First-principles data

Calculations on α-cristobalite-type SiO₂ (111) covered by Rh (111) with r2SCAN+rVV10 with HSE06 band edges yield an n-type barrier height of 3.03 eV.
Calculations on Ho on AlGaAs2(110) with r2SCAN with HSE06 band edges (remark: this method failed a lab check: a barrier's change between two contacts on one III–V crystal; this method failed a lab check: a barrier's change between two nitrides or other such compounds on Si or Ge; 4f levels left out) yield an n-type barrier height of 0.55 eV and a p-type barrier height of 1.19 eV.
Calculations on Fm3̄m TbTe (100) on top of I4/mmm K₂MgH₄ (001) with r2SCAN+rVV10 with HSE06 band edges (remark: this method failed a lab check: a barrier's change between two metals on one substrate; 4f levels left out) yield an n-type barrier height of 0.74 eV.
With r2SCAN with HSE06 band edges, we obtain for the TiZn₃–CdZnTe₂ (001) interface (remark: this method failed its lab check) an n-type barrier height of 0.61 eV and a p-type barrier height of 0.86 eV.
With r2SCAN+rVV10 with HSE06 band edges, we obtain for α-silicon nitride-type Si₃N₄ (101̄0) covered by Fe (110) an n-type barrier height of 3.92 eV.
With r2SCAN+rVV10 with HSE06 band edges, we obtain for single-layer BiOCl contacted by Au (111) (remark: this method failed a lab check: a barrier's change between two contacts, against spectra) an n-type barrier height of 0.02 eV.
With r2SCAN with HSE06 band edges, we obtain for the HfGe–AlGaAs₂ (001) interface (remark: this method failed its lab check) an n-type barrier height of 0.71 eV and a p-type barrier height of 1.03 eV.
With r2SCAN with hybrid band edges, we obtain for amorphous Ti0.8Y0.2O1.9 on monolayer WSe2 (remark: a learned potential made the glass; this method failed its lab check) a conduction band discontinuity (Ti₀.₈Y₀.₂O₁.₉ relative to WSe₂) of 0.127 eV.
With r2SCAN+rVV10 with HSE06 band edges, we obtain for single-layer BiOI contacted by Al (111) (remark: this method failed a lab check: a barrier's change between two contacts, against spectra) an n-type barrier height of -0.467 eV.
With r2SCAN+rVV10 with HSE06 band edges, we obtain for Pm3̄m CoGa (111) on top of I4/mcm TlInSe₂ (100) (remark: this method failed a lab check: a barrier's change between two metals on one substrate) an n-type barrier height of 0.29 eV.
With r2SCAN+rVV10 with HSE06 band edges, we obtain for single-layer BiOCl contacted by Ti₂CCl₂ (remark: this method failed a lab check: a barrier's change between two contacts, against spectra) an n-type barrier height of -0.097 eV.
With r2SCAN with hybrid band edges, we obtain for the Ba₀.₇Al₀.₃O₁.₁₅/4H-SiC insulator-semiconductor interface (remark: a learned potential made the glass; this method failed a lab check: barrier for electrons) a conduction band discontinuity (Ba₀.₇Al₀.₃O₁.₁₅ relative to 4H-SiC) of 0.579 eV.
Calculations on P-6m2 WC(11-20) on P3121 GaAsO4(01-12) with r2SCAN+rVV10 with HSE06 band edges (remark: this method failed a lab check: a barrier's change between two metals on one substrate) yield an n-type barrier height of 0.96 eV and a p-type barrier height of 4.35 eV.
Calculations on Fm3̄m TaC (100) on top of Pnma SnS (100) with r2SCAN+rVV10 with HSE06 band edges (remark: this method failed a lab check: a barrier's change between two metals on one substrate) yield an n-type barrier height of -0.01 eV.
With r2SCAN+rVV10 with HSE06 band edges, we obtain for P6₃/mmc Ti₂AlN (0001) on top of Fd3̄m MgSc₂S₄ (100) (remark: this method failed a lab check: a barrier's change between two metals on one substrate) an n-type barrier height of 0.13 eV.
With r2SCAN+rVV10 with HSE06 band edges, we obtain for P-31m Ta2N(10-10) on Pbcn BiVO4(010) (remark: this method failed a lab check: a barrier's change between two metals on one substrate) an n-type barrier height of 0.28 eV.
Calculations on single-layer PbI₂ contacted by Ta₂Se with r2SCAN+rVV10 with HSE06 band edges (remark: this method failed a lab check: a barrier's change between two contacts, against spectra) yield an n-type barrier height of -0.464 eV.
With r2SCAN+rVV10 with HSE06 band edges, we obtain for I4₁md NbAs (001) on top of P2₁ HfZrO₄ (001) [ferroelectric hafnia (100)] (remark: this method failed a lab check: a barrier's change between two metals on one substrate) an n-type barrier height of 1.72 eV and a p-type barrier height of 3.98 eV.
Calculations on the TiO₁.₄₅N₀.₃₆/GaAs insulator-semiconductor interface with r2SCAN with hybrid band edges (remark: a learned potential made the glass; this method failed its lab check) yield a conduction band discontinuity (TiO1.45N0.36 relative to GaAs) of 0.446 eV.
With r2SCAN+rVV10 with HSE06 band edges, we obtain for P4/mmm Sr₂Nb₅O₉ (001) on top of Pnma PbCl₂ (100) (remark: this method failed a lab check: a barrier's change between two metals on one substrate) an n-type barrier height of 0.13 eV.
With r2SCAN+rVV10 with HSE06 band edges, we obtain for LiGaO₂ (100) covered by Tl (0001) an n-type barrier height of 0.61 eV.
With r2SCAN+rVV10 with HSE06 band edges, we obtain for LiTaO₃ (112̄0) covered by Pd (001) an n-type barrier height of 1.99 eV.
With r2SCAN+rVV10 with HSE06 band edges, we obtain for LaInO₃ (010) covered by Pb (111) an n-type barrier height of 1.18 eV.
With r2SCAN+rVV10 with HSE06 band edges, we obtain for single-layer BiOI contacted by IrTe₂ (remark: this method failed a lab check: a barrier's change between two contacts, against spectra) an n-type barrier height of -0.055 eV and a p-type barrier height of 1.998 eV.
With r2SCAN+rVV10 with HSE06 band edges, we obtain for Cmcm Nb₂B₃ (010) on top of R3̄ CrGeTe₃ (0001) (remark: this method failed a lab check: a barrier's change between two metals on one substrate) an n-type barrier height of 0.18 eV and a p-type barrier height of 0.37 eV.
Calculations on the AlO₁.₀₉N₀.₂₇/single-layer WSe₂ insulator-semiconductor interface with r2SCAN with hybrid band edges (remark: a learned potential made the glass; this method failed its lab check) yield a conduction band discontinuity (AlO1.09N0.27 relative to WSe2) of 1.247 eV.
Calculations on P2₁/m NbSe₃ (001) on top of I4₁/a CaWO₄ (001) with r2SCAN+rVV10 with HSE06 band edges (remark: this method failed a lab check: a barrier's change between two metals on one substrate) yield an n-type barrier height of 2.46 eV and a p-type barrier height of 3.12 eV.
Calculations on single-layer Bi₂Te₃ contacted by VTe₂ with r2SCAN+rVV10 with HSE06 band edges (remark: this method failed a lab check: a barrier's change between two contacts, against spectra) yield an n-type barrier height of -0.332 eV and a p-type barrier height of 0.77 eV.
Calculations on Fm-3m Ir(110) on P21/c Bi2O3(10-1) with r2SCAN+rVV10 with HSE06 band edges (remark: this method failed a lab check: a barrier's change between two metals on one substrate) yield an n-type barrier height of 1.26 eV.
Calculations on the Ni₂In–InAlAs₂ (001) interface with r2SCAN with HSE06 band edges (remark: this method failed its lab check) yield an n-type barrier height of 0.61 eV and a p-type barrier height of 0.75 eV.
With r2SCAN+rVV10 with HSE06 band edges, we obtain for Cmcm ZrSi2(010) on I-43d Bi4Si3O12(100) (remark: this method failed a lab check: a barrier's change between two metals on one substrate) an n-type barrier height of 2.06 eV.
With r2SCAN+rVV10 with HSE06 band edges, we obtain for Pm3̄m TmTl (100) on top of Pnma SrSnO₃ (010) (remark: this method failed a lab check: a barrier's change between two metals on one substrate; 4f levels left out) an n-type barrier height of -0.13 eV.